HSE06-D3(BJ)//r²SCAN+rVV10 gives the reaction O-H* + Al(iBu)3 → O-Al(iBu)2* + isobutane (Al(iBu)3 = triisobutylaluminium) on non-crystalline SiO2 with 4.1 surface OH groups per square nanometer (1.45 nm² supercell) (remark: r2SCAN+rVV10 missed its lab check on barriers; one patch of a glass that a learned potential made; the reference surface relaxed to a lower form; the slab has a lower form) a TS energy relative to separated reactants of -1.10 eV.
ωB97M-V//r²SCAN+rVV10 predicts that the reaction [C5H7O2]* + Ru(EtCp)(NC4H4) → EtCp* + [C5H7O2]Ru(NC4H4) (Ru(EtCp)(NC4H4) = (ethylcyclopentadienyl)(pyrrolyl)ruthenium) at a full inhibitor layer of acetylacetone (enol) (bound by Hacac + NH2* → C5H7O2* + NH3; 3.4 per nm²) on amorphous Si3N4 with 4.3 NH2 and 4.3 NH per 100 Å² of surface (1.16 nm² supercell) (remark: not checked against measurements; from a constrained structure, not a true saddle; its edge-sharing tetrahedra may be unusually reactive; one patch of a glass that a learned potential made; the slab has a lower form) has a TS energy relative to separated reactants of 6.98 eV and an activation barrier from the adsorbed state of 7.81 eV.
rev-vdW-DF2//r²SCAN+rVV10 gives the reaction Ru(EtCp)2 → C14H17Ru* + H* (by C-H scission; Ru(EtCp)2 = bis(ethylcyclopentadienyl)ruthenium) at a full inhibitor layer of (dimethylamino)trimethylsilane (bound by SiMe3(NMe2) → SiC5H14N* + ½ H2; 1.9 per nm²), less one molecule per cell, on clean Ru(0001) surface (1.57 nm² supercell) (remark: not checked against measurements; an unconfirmed saddle) a TS energy relative to separated reactants of -0.71 eV and an inhibitor-induced shift in transition-state energy (inhibited minus uninhibited surface, each at its best site) of 1.13 eV.